- ZnPt$_2$PdSc$_4$ in R$\bar{3}$m, #166: r2SCAN electrons per atom (filled shells, Zn 3d) 9.9, band centre from the Fermi level (filled shells, Zn 3d) -7.55 eV
- AgPd$_8$ in I4/mmm, #139: r2SCAN electrons per atom (filled shells, Pd 4d) 9.3, band centre from the Fermi level (filled shells, Pd 4d) -2.38 eV, electrons per atom (filled shells, Ag 4d) 9.8, band centre from the Fermi level (filled shells, Ag 4d) -4.16 eV
- MoGdO$_4$Cl in C2/m, #12: r2SCAN electrons per atom (filled shells, O 2p) 4.7, band centre from the valence band top (filled shells, O 2p) -2.81 eV, electrons per atom (filled shells, Cl 3p) 5.5, band centre from the valence band top (filled shells, Cl 3p) -0.97 eV
- Ti2Ni21B6 in Fm-3m: r2SCAN electrons per atom (filled shells, Ti 3d) 2.8, band centre from the Fermi level (filled shells, Ti 3d) -2.73 eV, electrons per atom (filled shells, Ni 3d) 8.8, band centre from the Fermi level (filled shells, Ni 3d) -2.28 eV, electrons per atom (filled shells, B 2p) 2.8, band centre from the Fermi level (filled shells, B 2p) -4.91 eV